{"formula": "orthorhombic Rb2AgTaS4", "sg": "Fddd", "xc": "HSEsol", "optical permittivity ε_opt": 3.73, "lowest zone-center optical phonon frequency [1/cm]": -13, "ω_max(Γ) with LO–TO splitting [1/cm]": 441}
{"formula": "tetragonal Ti2SnO6", "sg": "P42/mnm", "xc": "r2SCAN", "optical permittivity ε_opt": 5.83}
{"formula": "rhombohedral Ca3MoO6", "sg": "R-3", "xc": "HSE06", "optical permittivity ε_opt": 3.71, "lowest zone-center optical phonon frequency [1/cm]": 112, "ω_max(Γ) with LO–TO splitting [1/cm]": 801}
{"formula": "MgTe2O5", "sg": "Pbcn", "xc": "r2SCAN", "optical permittivity ε_opt": 4.15, "lowest zone-center optical phonon frequency [1/cm]": 41, "ω_max(Γ) with LO–TO splitting [1/cm]": 816}
{"formula": "trigonal K3Sc(BO3)2", "sg": "P-3m1", "xc": "r²SCAN0", "optical permittivity ε_opt": 2.58, "lowest zone-center optical phonon frequency [1/cm]": 107, "ω_max(Γ) with LO–TO splitting [1/cm]": 1384}
{"formula": "Nd3AlO6", "sg": "Cmc21", "xc": "r2SCAN", "optical permittivity ε_opt": 3.86, "lowest zone-center optical phonon frequency [1/cm]": 72, "ω_max(Γ) with LO–TO splitting [1/cm]": 769, "mean infrared-active phonon frequency [1/cm]": 220}
{"formula": "orthorhombic Gd3FeO6", "sg": "Cmc21", "xc": "HSE06, on the structure from r²SCAN+rVV10", "optical permittivity ε_opt": 4.08}
{"formula": "CaLaFeTaO6", "sg": "Pc", "xc": "HSE06, on the structure from r²SCAN+U", "optical permittivity ε_opt": 4.33}